Computed values

three-step thermal Rh ALD on Rh(111) with (ethylcyclopentadienyl)(1,5-cyclooctadiene)rhodium(I) first, HI second and H2 last, doses: 10 Pa for 2 s then 100 Pa for 10 s then 100 Pa for 10 s, with 5 s purges, cod: 1,5-cyclooctadiene / a mean-field microkinetic model on rev-vdW-DF2 (worse than guessing on published processes) (remark: this model missed its lab check; the model has no sink for the precursor's carbon, so any that stays limits growth; by-products leave only because the model's crowding weakens their binding; self-limited growth) / net Rh growth per cycle (400 °C) 1.2 atoms/nm²